formula, case, theory, remark, electrostatic potential difference (top vacuum minus bottom vacuum) [V]
PtS₂ monolayer on a polar CuGaP₂Se₆ monolayer, "√3×√3 on 1×1 cells, rotated by 30°, the polar layer strained to fit, the polar layer's dipole towards PtS2, which lies on its side with the Cu", rev-vdW-DF2, "not checked against measurements; the polarity is only the starting one, as the polar layer doesn't keep both", -0.471
monolayer SnS2 on a polar monolayer of α-In2Se3-type Ga2Se3, "1×1 on 1×1 cells, the polar layer strained to fit, the polar layer's dipole away from SnS2, which lies on its sixfold side", r2SCAN+rVV10, not checked against measurements, -1.395
monolayer WS2 on a polar monolayer of α-In2Se3, "√7×√7 on 2×2 cells, rotated by 19°, the polar layer strained to fit, the polar layer's dipole towards WS2, which lies on its fourfold side", rev-vdW-DF2, not checked against measurements, 1.096